compound & symmetry & functional & remark & result \\
\hline
calcium disilicide (CaSi$_2$) & R-3m, No. 166 & PBEsol + defect scattering theory & not checked against measurements & dilute-limit defect resistivity per at.% of excess Ca, compensated by vacancies on the Si 6c site whose nearest neighbour is Si, 2.38 Å away 200 μΩ cm \\
CaAl$_2$ & Fd-3m, No. 227 & RPBE + defect scattering theory & not checked against measurements; this defect holds the excess only below a site fraction of about 9e-08 at 400 °C & dilute-limit residual resistivity increase per at.% of excess Ca, off-stoichiometry accommodated by vacancies on the Al sublattice 45.9 μΩ cm \\